compound & symmetry & functional & formation energy per atom [eV atom⁻¹] & measured \\
\hline
NbSi2 & P6/mmm & PBEsol & -0.2 & NbSi2 (hexagonal, P6222): formation enthalpy -138.1 kJ/mol (298 K) \\